Pt2RhSc in P4/mmm by DFT (r2SCAN) → formation energy -1.0 eV/atom
Ni2Si3 in P6_3/mmc by PET-OMat-S (machine-learned potential) → formation energy -0.4 eV/atom
ordered Hf0.5Zr0.5TiSi in Cm by optB88-vdW (remark: doubtful: it includes the strain energy of another functional's geometry) → formation energy -0.6 eV/atom
LaLi5F8 in I-4m2 by PET-MAD-S 1.6 (machine-learned potential) → formation energy -3.4 eV/atom
Ag3Ba2P in Pmm2 by hybrid DFT (HSE06) (remark: doubtful: it includes the strain energy of another functional's geometry) → formation energy -0.5 eV/atom
ordered Sn0.25Ge0.125Si0.625 in P-42m by SCAN (remark: doubtful: it includes the strain energy of another functional's geometry) → formation energy 0.1 eV/atom
B1 sodium hydride by rev-vdW-DF2 → formation energy -0.3 eV/atom; vs lab value: formation enthalpy -56.275 kJ/mol (298.15 K)
BrK2ORb in P4/mmm by MACE-MPA-0 (machine-learned potential) → formation energy -1.4 eV/atom